Simulation summary

Formula & Symmetry & System & Theory & Remark & Result \\
\hline
Au3AgBi2In2 & Pmm2 & - & r²SCAN & - & density of states within about 0.4 eV of the Fermi level 0.364 states/eV per atom \\
rhombohedral MgMn₄SeTe₄ & R3m & - & PET-OMat-S+D3(BJ) (machine-learned potential) & - & volume 29.7 Å³/atom \\
triclinic C₁₈H₁₂F₄ & P-1 & uniaxial [010] strain of +2%, laterally clamped & rVV10 & doubtful & mean electron effective mass 1.66 m_e \\
triclinic SnPbCd₂Br₄I₄ & P-1 & - & r²SCAN+rVV10+SOC & - & computed smallest direct gap 2.447 eV \\